Computed values

HSE gives CuGaO2 [Pna21] a distance from Cu to its farthest first-shell neighbor of 2.345 Å.